Calculated properties

Crystal & Case & Functional & Remark & min E_seg vs. substitutional solute in bulk Cu (E_seg < 0: segregation favored) [eV] \\
\hline
Ar impurity at the Σ5 (310)[001] symmetric tilt grain boundary in face-centered cubic Cu & one solute atom per 0.81 nm² & RPBE & the same calculation in r2SCAN missed its lab check & -1.54 \\